Simulation summary

formula, space group, system, functional, work function Φ [eV]
Sb4Se3Te3, Immm, "(010) surface, 9.1 Å film", HSE06, 4.33